At the PBE0-D3(BJ)//ωB97X-D3(BJ) level, the gas-phase dissociative ionization e⁻ + TaMeCl4 → TaMeCl3 + Cl⁺ + 2 e⁻ (remark: not checked against measurements) shows a thermodynamic threshold (T = 0 K) of 16.83 eV. At the PBE0-D3(BJ)//ωB97X-D3(BJ) level, the dipolar dissociation (DD) channel e⁻ + AlBr$_{3}$(C$_{2}$H$_{4}$) → Br⁻ + [AlBr$_{2}$(C$_{2}$H$_{4}$)]⁺ + e⁻ (gas phase) (remark: not checked against measurements) shows a thermodynamic threshold (T = 0 K) of 7.46 eV.